{"formula": "Zr4MoN4", "sg": "I4/m", "case": "-1.5% biaxial strain in the (001) plane", "xc": "r²SCAN", "D(E) averaged from about 0.2 eV below to about 0.2 eV above EF [states/eV per atom]": 0.177, "E_strained − E_unstrained [meV per atom]": 11.33, "mean in-plane stress σ∥ (positive = tensile) [GPa]": -9.744}